Simulation summary

According to r²SCAN+rVV10, a surface W atom (bonded to 10 W, and to Cl and Ta of the adsorbate; 0.1 Å above the adsorbate-free surface's top heavy atom; one of 3 alike) beside reacted TaCl5 (split into Cl4Ta (on W) and Cl (on W)) on bare W(110) (coverage 0.88 per nm²) (remark: other products may be lower) has a shortest W-W bond distance of 2.74 Å, a W-W bond length (max) of 3.20 Å, a length of the W-Cl bond to the adsorbed species of 2.51 Å and a length of the W-Ta bond to the adsorbed species of 3.12 Å.